DFT results

Ca2HfO4 (Pbam), Bi substituting for Hf, 1 in 4 by DFT-PBEsol => energy of substitution 7.80 eV
TaNbO5 (Cc), Re substituting for Ta, 1 in 4 by DFT-r2SCAN => energy of substitution 5.67 eV
AuCoS2 (P2/c), Pb substituting for Au, 1 in 8 by DFT (LDA) (remark: doubtful: it includes the strain energy of another functional's geometry) => energy of substitution -0.08 eV
cubic BAs (F-43m), Pt substituting for B, 1 in 27 by r²SCAN+rVV10 (remark: doubtful: it includes the strain energy of another functional's geometry) => energy of substitution 2.52 eV
Li2O (Fm-3m), Se substituting for Li, 1 in 16 by r²SCAN+rVV10 => energy of substitution 5.51 eV
Ta2Si (I4/mcm), Ti substituting for Si, 1 in 8 by r²SCAN+SOC (remark: doubtful: it includes the strain energy of another functional's geometry) => energy of substitution 3.26 eV
tetragonal MoGe2, Pt substituting for Ge, 1 in 18 by DFT-PBEsol => energy of substitution 1.31 eV
Cu3Au-type MnPt3, Ga substituting for Pt, 1 in 24 by PET-OMat-S (machine-learned potential) => energy of substitution -0.94 eV
3R-MoS2 (R3m), I substituting for S (site 2 of 2), 1 in 32 by r²SCAN+D3(BJ) => energy of substitution 2.36 eV
W2Si (I4/mcm), Sn substituting for Si, 1 in 8 by DFT-r2SCAN => energy of substitution 4.26 eV
Ti3NbAl2C2 (P3m1), Hf substituting for Nb, 1 in 4 by PET-MAD-S 1.6 (machine-learned potential) => energy of substitution -0.14 eV
La6IrTe2 (P31m), Cl substituting for Te, 1 in 6 by optPBE-vdW (remark: doubtful: it includes the strain energy of another functional's geometry) => energy of substitution 0.26 eV
NbNi2Si2 (I4/mmm), Al substituting for Ni, 1 in 10 by MACE-MPA-0 (machine-learned potential) => energy of substitution 1.17 eV
MgHgSi2P4 (I-4), Cd substituting for Hg, 1 in 5 by rMS-RPBEl (remark: doubtful: it includes the strain energy of another functional's geometry) => energy of substitution -0.48 eV
Ti5Pd (Cmmm), W substituting for Ti (site 2 of 3), 1 in 20 by SevenNet-0 (machine-learned potential) => energy of substitution -0.23 eV
Zr2TiMo3N6 (P312), C substituting for N, 1 in 18 by DFT-r2SCAN (remark: doubtful: the cells may differ in a second way, such as a distortion that only some of them made, so their differences needn't come from the stated change) => energy of substitution 1.40 eV